Simulation summary

We ran r2SCAN+SOC on the (11-20) facet of Ta₂WMoC₄ in P3m1, #156 (film thickness 7.4 Å) (remark: doubtful: it includes the strain energy of another functional's geometry) and found that its surface energy is 3.2 J m⁻².

When the (100) facet of LaTiAlGe₂ in I-4m2, #119 (film thickness 8.1 Å) is calculated with PET-OMat-S (machine-learned potential), the surface energy is 1.2 J m⁻².

We ran r2SCAN meta-GGA on the (110) facet of Rh₃Cu₄ in I4/mmm, #139 (film thickness 9.4 Å) and found that its surface energy is 2.2 J m⁻².

When the (110) facet of Mg₄Rh₅Zn in P4/mmm, #123 (film thickness 6.5 Å) is calculated with rev-vdW-DF2 (remark: doubtful: it includes the strain energy of another functional's geometry), the surface energy is 1.8 J m⁻².

We ran r2SCAN meta-GGA on the (100) facet of FeNi₄Al in C2/m, #12 (film thickness 15.2 Å) (remark: doubtful: it includes the strain energy of another functional's geometry) and found that its surface energy is 2.4 J m⁻².

When the (100) facet of GaAl₃BAs₅ in Imm2, #44 (film thickness 5.8 Å) is calculated with HSE06 hybrid DFT (remark: doubtful: it includes the strain energy of another functional's geometry), the surface energy is 0.8 J m⁻².

We ran DFT (PBEsol) on the (100) facet of In₂PSb in C2, #5 (film thickness 17.5 Å) and found that its surface energy is 0.6 J m⁻².

When the (110) facet of RuWO₅ in Pmma, #51 (film thickness 6.7 Å) is calculated with HSE06 hybrid DFT (remark: doubtful: it includes the strain energy of another functional's geometry), the surface energy is 1.5 J m⁻².

We ran HSE06 hybrid DFT on the (010) surface of Zr2Ti3RuN6 in C2/m (4.6 Å film) (remark: doubtful: it includes the strain energy of another functional's geometry) and found that its surface energy is 2.8 J m⁻².

We ran vdW-DF2 on the (11-20) facet of In₄P₂AsSb in P3m1, #156 (film thickness 6.4 Å) (remark: doubtful: it includes the strain energy of another functional's geometry) and found that its surface energy is 0.4 J m⁻².

When the (001) facet of Fe₂CoPt₃ in P2/m, #10 (film thickness 13.0 Å) is calculated with SevenNet-0 (machine-learned potential), the surface energy is 1.3 J m⁻².

We ran DFT (PBEsol) on the (11-20) facet of RaCa₂Sb₂ in P-3m1, #164 (film thickness 10.3 Å) and found that its surface energy is 0.6 J m⁻².